{"compound": "aqueous [MoF(H2O)5]²⁺", "system": "octahedral, quartet", "method": "ωB97M-V/SMD//B3LYP-D4 with no outer waters", "WBI(Mo–F)": 0.59, "lowest Mo–O(H2O) WBI": 0.31, "maximum molybdenum–water bond order (Wiberg)": 0.35}
{"compound": "[MoO₃F(H₂O)]⁻ anion in water", "system": "distorted trigonal bipyramidal, singlet", "method": "ωB97M-V/SMD//B3LYP-D4 with no outer waters", "WBI(Mo–F)": 0.53, "min. Wiberg BO for Mo–O(oxo)": 1.50, "highest WBI among the Mo–oxo bonds": 1.54, "WBI(Mo–OH₂)": 0.11}